Simulation summary

| Compound | System | Functional | Remark | Result |
|---|---|---|---|---|
| reaction Ir(MeCp)(cod)* → Ir(cod)* + (MeCp)* on Ir(211) precovered with 7.7 NH per nm² | 1.82 nm² cell, cod: 1,5-cyclooctadiene | RPBE//rev-vdW-DF2 | any barrier to entering the layer is left out | transition-state energy referenced to the vapor-phase reactant 4.08 eV |
| the reaction CH3OH* → CH2OH* + H* on Mo(110) precovered with 1.8 CH2CHCHCH2 per nm² | 1.12 nm² cell | rev-vdW-DF2 | this method missed its lab check on clean surfaces' barriers; the layer has a lower arrangement that the search missed; any barrier to entering the layer is left out | transition-state energy referenced to the vapor-phase reactant 0.04 eV |
| CH3CH2OH* → CH3CHOH* + H* on Rh(111) with 2.5 nm⁻² of preadsorbed N,N'-dimethylacetamidinate | 1.57 nm² cell, Me-amd: N,N'-dimethylacetamidinate | r2SCAN+rVV10//rev-vdW-DF2 | the same calculation in rev-vdW-DF2 missed its lab check on clean surfaces' barriers; any barrier to entering the layer is left out; the slab's lower magnetic state isn't used | transition-state energy referenced to the vapor-phase reactant -0.19 eV |
| reaction Si3H8* → SiH3SiH2* + SiH3* on Si-terminated NiSi2(111) whose surface already holds 1.7 PF3 per nm² | 1.15 nm² cell | r2SCAN+rVV10//rev-vdW-DF2 | the same calculation in rev-vdW-DF2 missed its lab check on clean surfaces' barriers; any barrier to entering the layer is left out; only an estimate, as no saddle converged | transition-state energy referenced to the vapor-phase reactant 0.25 eV |
| HCl* dissociation to Cl* + H* on Si-terminated NbSi2(10-12) at a preadsorbed F density of 13.7 nm⁻² | 1.53 nm² cell | r2SCAN+rVV10//rev-vdW-DF2 | the same calculation in rev-vdW-DF2 missed its lab check on clean surfaces' barriers; the surface itself rearranges; the layer rearranges into a higher form than its reference, and a lower one may exist; may include a further rebuilding of the surface; any barrier to entering the layer is left out | transition-state energy referenced to the vapor-phase reactant 0.06 eV |
| HI* → H* + I*, CoAl(110), Al/Co-terminated, 3.3 I·nm⁻² pre-adsorbed | 0.91 nm² cell | r2SCAN+rVV10//rev-vdW-DF2 | the same calculation in rev-vdW-DF2 missed its lab check on clean surfaces' barriers; any barrier to entering the layer is left out; the saddle is mainly another motion than the bond's breaking; the slab's lower magnetic state isn't used | transition-state energy referenced to the vapor-phase reactant -0.90 eV |
| the reaction AlH3(N(CH3)3)* → AlH2(N(CH3)3)* + H* on Al/Rh-terminated RhAl(110) precovered with 15.8 Al per nm² | 1.01 nm² cell | r2SCAN+rVV10//rev-vdW-DF2 | the same calculation in rev-vdW-DF2 missed its lab check on clean surfaces' barriers; the barrier may be too high, as the path starts above the reactants' lowest state; the surface itself rearranges | transition-state energy referenced to the vapor-phase reactant -0.65 eV; coverage-induced shift of the transition-state energy from its clean-surface value, both relative to the gas phase 2.90 eV |
| reaction Ni(tmeda)Cl2* → NiCl2* + tmeda* on Al/Ni-terminated NiAl(110) precovered with 3.0 CH3CH(CH2)CH3 per nm² | 1.64 nm² cell, tmeda: tetramethylethylenediamine | RPBE//rev-vdW-DF2 | the path may rise further; any barrier to entering the layer is left out; only an estimate, as no saddle converged; may be bound too weakly, as this method favours another spin | transition-state energy referenced to the vapor-phase reactant 2.07 eV |